Compound & Space group & System & Method & Remark & Result \\
\hline
Y$_{2}$PdGe (110) & P2$_{1}$/m, #11 & 10.0 Å thick film & optB88-vdW & - & density of states within about 0.2 eV of the Fermi level 0.860 states/eV per atom \\
SrZn3 & R-3m & (11-20) surface, 8.6 Å film & r²SCAN & - & density of states within about 0.2 eV of the Fermi level 0.457 states/eV per atom \\
Rh$_{4}$Ni (100) & I4/m, #87 & 8.8 Å thick film & HSE06 & - & density of states within about 0.2 eV of the Fermi level 0.955 states/eV per atom \\
Ta$_{3}$Ge$_{2}$ (100) & P4/mbm, #127 & 3.4 Å thick film & r2SCAN+SOC & - & density of states within about 0.2 eV of the Fermi level 0.962 states/eV per atom \\
La$_{2}$Sc & - & slab cut parallel to the (110) plane, ca. 10 Å thick & HSE06 & - & density of states within about 0.2 eV of the Fermi level 1.180 states/eV per atom \\
NiAs-type CoS (10$\bar{1}$0) & P6$_{3}$/mmc, #194 & 5.7 Å thick film & HSE06 & - & density of states within about 0.2 eV of the Fermi level 0.282 states/eV per atom \\
MoIr$_{5}$ (010) & C2/m, #12 & 7.7 Å thick film & HSE06 & - & density of states within about 0.2 eV of the Fermi level 0.753 states/eV per atom \\
In$_{2}$SbSe & P4/mmm, #123 & - & r2SCAN+D4+SOC & - & density of states within about 0.2 eV of the Fermi level 0.301 states/eV per atom; mean Fermi velocity 9.754 10⁵ m/s \\
Ni$_{5}$Ge & - & slab cut parallel to the (100) plane, approx. thickness 11 Å, Pd instead of the outermost Ni & LDA & - & density of states within about 0.2 eV of the Fermi level 1.336 states/eV per atom; spin polarisation near the Fermi level -7.46 %; largest spin moment on one atom 0.068 μB \\
TiCo$_{3}$ & I4/mmm, #139 & - & GGA-PBEsol & - & density of states within about 0.2 eV of the Fermi level 1.283 states/eV per atom; mean Fermi velocity 2.210 10⁵ m/s; spin polarisation near the Fermi level -59.16 %; largest spin moment on one atom 1.187 μB \\
PtAu3 & P4/mmm & - & HSE06 & - & density of states within about 0.2 eV of the Fermi level 0.287 states/eV per atom; mean Fermi velocity 11.58 10⁵ m/s \\
MgLa$_{2}$Co$_{2}$ & P4/mbm, #127 & - & GGA-PBEsol & - & density of states within about 0.2 eV of the Fermi level 1.092 states/eV per atom \\
RuCo$_{2}$Ag & P3m1, #156 & - & LDA & - & density of states within about 0.2 eV of the Fermi level 0.990 states/eV per atom; mean Fermi velocity 3.063 10⁵ m/s; spin polarisation near the Fermi level -3.50 %; largest spin moment on one atom 1.630 μB \\
ZrV$_{3}$C$_{4}$ & R$\bar{3}$m, #166 & - & HSE12s & - & density of states within about 0.2 eV of the Fermi level 0.386 states/eV per atom \\
IrRh$_{3}$ (110) & Pmmm, #47 & 8.8 Å thick film & r²SCAN & doubtful & density of states within about 0.2 eV of the Fermi level 1.337 states/eV per atom \\
Sc$_{5}$IrPt$_{4}$ & P4/mmm, #123 & - & vdW-DF-cx & - & density of states within about 0.2 eV of the Fermi level 0.565 states/eV per atom \\
Hf$_{3}$V$_{2}$S$_{10}$ & C2/m, #12 & nanosheet, thickness of 2 layers & LDA & - & density of states within about 0.2 eV of the Fermi level 0.399 states/eV per atom; spin polarisation near the Fermi level 85.82 %; largest spin moment on one atom 0.964 μB \\
Mg$_{3}$TaPd$_{4}$ & P4/mmm, #123 & - & HSE12s & - & density of states within about 0.2 eV of the Fermi level 0.387 states/eV per atom \\
RuCoNi & C2/m, #12 & - & r2SCAN+rVV10 & - & density of states within about 0.2 eV of the Fermi level 1.206 states/eV per atom; spin polarisation near the Fermi level -13.37 %; largest spin moment on one atom 1.970 μB \\
ScTi$_{2}$PtN (100) & I4/mcm, #140 & 11.4 Å thick film & GAM & - & density of states within about 0.2 eV of the Fermi level 0.744 states/eV per atom \\
ZrAg$_{4}$ & - & slab cut parallel to the (001) plane, thickness ≈ 14 Å, indexed as {110} in the underlying cubic cell & HSE06 & - & density of states within about 0.2 eV of the Fermi level 0.400 states/eV per atom \\
PtZnIn & - & (110) film, about 11 Å thick, with Sn for the outermost In & r²SCAN & - & density of states within about 0.2 eV of the Fermi level 0.396 states/eV per atom \\
CoPdNi4 & P3m1 & (11-20) surface, 3.8 Å film & HSE06 & doubtful: the run may have ended in a false, metastable or unconverged electronic or spin state & density of states within about 0.2 eV of the Fermi level 0.311 states/eV per atom; spin polarisation near the Fermi level -19.35 %; largest spin moment on one atom 2.274 μB \\
BaRu2As2 & - & (101) film, about 8 Å thick (on the ordered crystal's own axes), with P for the outermost As & r²SCAN & - & density of states within about 0.2 eV of the Fermi level 0.762 states/eV per atom \\